First-principles data

At the DFT (r2SCAN) level, Th6MnHg2 in P-62m, no. 189 shows a net spin moment of 0.16 μB/atom. At the DFT (r2SCAN) level, Li4TiO4 in Cmcm shows a net spin moment of 0.00 μB/atom. According to a fit to the RPA's screening (on r2SCAN's bands), Ca4Bi2O9 in P-3c1, no. 165 has an inverse range of the dielectric screening of 1.36 Å⁻¹. At the DFT (r2SCAN) level, Y8Ge5Sb in I-4, no. 82 (remark: the magnetic order is undecided) shows a net spin moment of 0.05 μB/atom. At the vdW-DF-cx level, TbAl2Si2 in P-3m1, no. 164 shows a ρ of 4.50 g cm⁻³, a ΔE vs. competing phases of 13 meV atom⁻¹ and a total density of states (TDOS) at EF of 0.33 per eV per atom. At the Meep, on r2SCAN level, NaZr2AsTe2 in R-3m, no. 166 shows an extinction ratio of the wire grid at 365 nm of 24.9 dB and a WGP transmission T (λ = 365 nm) of 67 %. At the Boltzmann equation in r2SCAN+U level, double perovskite Ba2MnWO6 shows a wave-like tunneling fraction of the lattice thermal conductivity at 300 K from the Boltzmann transport equation with r2SCAN+U of 7.87 % and a mean relative phonon linewidth at 300 K (BTE, r2SCAN+U) of 2.23 %. According to r2SCAN+rVV10, Tm10In3Sb3 in P-62m, no. 189 has a B0 of 72 GPa. According to r2SCAN+rVV10, the (211) surface plane of Cs3SbS3 in P2_13, no. 198 has a surface formation energy of 0.30 J m-2. At the DFT (r2SCAN) level, ordered PdIn0.5Al0.5 in Fm-3m, no. 225 shows a B0 of 152 GPa. According to HSE06, of the electrons alone, at long wavelengths, BaCaZr2O6 in I4mm has an optical birefringence of 0.013 and a refractive index of 1.997. According to DFT (r2SCAN), Sr3IrO6 in P2_1/c, no. 14 has a min ω_opt(Γ) of 71 cm⁻¹. According to hybrid DFT (HSE06), carlfriesite (CaTe3O8) has a theoretical energy gap of 3.70 eV. As measured, AlF3 (R-3c) has a band gap of 11.0 eV (approximate value). According to G0W0@r2SCAN, rhombohedral AlF3 (start: r²SCAN) has a smallest direct quasiparticle gap from G0W0 on top of r2SCAN of 13.74 eV and a difference between the direct and fundamental band gaps (G0W0 from r2SCAN) of 0.00 eV. At the r2SCAN+rVV10 level, RhPd3Sb8 in P2/m, no. 10 shows a volume per atom of 23.2 A^3/atom. According to r2SCAN+rVV10, the (130) surface plane of CuHg2Te3 in Imm2, no. 44 has a surface formation energy of 0.36 J m-2. At the perturbation theory (r2SCAN) level, Zn3BeS4 in I-42m, no. 121 (temperature: 600, bands: hse06, carriers: electrons, doping: 19) shows an electronic dielectric constant supplied to AMSET of 5.3. At the hybrid DFT (HSE06) level, Mg2GaSbN4 in Pmn21 shows a largest principal value of the lattice thermal conductivity tensor at 300 K (HSE06, phonon BTE) of 77.44 W/mK. At the hybrid DFT (HSE06) level, Na2MnO3 in C2/m, no. 12 shows a birefringence at 248 nm from the HSE06 band structure of 0.327 and a HSE06 refractive index at 248 nm of 2.15. According to DFT (r2SCAN), HfZr2Cu in Cmcm, no. 63 has a formation energy from the elements of -0.05 eV/atom. At the DFT (r2SCAN) level, ordered Cd0.2Zn0.8Te in P3m1, no. 156 shows a r2SCAN phonon thermal conductivity in the a direction at 300 K from Boltzmann transport theory of 7.32 W/mK, a lattice thermal conductivity along the b axis at 300 K (BTE, r2SCAN) of 7.32 W/mK, a lattice thermal conductivity along [001] at 300 K obtained by solving the BTE with r2SCAN force constants of 4.47 W/mK, a phonon MFP at 50% of cumulative κL at 300 K from the Boltzmann transport equation with r2SCAN of 123.3 nm, an average LTC at 300 K excluding isotope scattering, from r2SCAN Boltzmann transport calculations of 6.58 W/mK and a r2SCAN BTE 4ph share of heat-carrying phonon scattering at T = 300 K of 20.0 %. At the Boltzmann equation in r2SCAN, with Si's mass set to 72.6 level, Ag2SiO3 in P2_12_12_1, no. 19 (temperature: 300, mass of: Si, mass: 72.6) shows an off-diagonal share of the phonon thermal conductivity at 300 K from r2SCAN Boltzmann transport with one atomic species assigned a different mass of 30.63 %, a Γ_4ph/Γ_total of heat-carrying phonons at 300 K (r2SCAN, BTE, mass of one element changed) of 13.1 %, a phonon mean free path at 50% cumulative lattice thermal conductivity at 300 K (BTE, r2SCAN, one element's mass changed) of 7.9 nm, an a-axis lattice thermal conductivity κ_lat at 300 K with mass substitution on one element (r2SCAN, phonon BTE) of 1.74 W/mK, a phonon thermal conductivity along the b axis at T = 300 K from r²SCAN Boltzmann transport calculations with the mass of one atomic species modified of 1.12 W/mK and a phonon thermal conductivity in the c direction at 300 K from the BTE with r2SCAN force constants and one element assigned a different mass of 1.42 W/mK. According to DFT (r2SCAN), Suzuki-phase Na6MgBr8 has a r2SCAN phonon thermal conductivity in the a direction at 300 K from Boltzmann transport theory of 0.95 W/mK, a lattice thermal conductivity along the b axis at 300 K (BTE, r2SCAN) of 0.95 W/mK, a lattice thermal conductivity along [001] at 300 K obtained by solving the BTE with r2SCAN force constants of 0.95 W/mK, a phonon MFP at 50% of cumulative κL at 300 K from the Boltzmann transport equation with r2SCAN of 10.8 nm, an average LTC at 300 K excluding isotope scattering, from r2SCAN Boltzmann transport calculations of 0.96 W/mK and a r2SCAN BTE 4ph share of heat-carrying phonon scattering at T = 300 K of 13.4 %. According to DFT (r2SCAN), Pd5Ga2Ge in Pbam has an intermediate principal plasma energy normalized to the largest of 0.88, a flat-surface solar absorptance of 38 %, a T_vis (daylight, 10 nm thick film) of 30 %, a Q_LSP (−ε′/ε″) at 633 nm of 0.20, a reflectivity at 633 nm of 57 % and a reflectance contrast between polarisations at 633 nm of 2 points.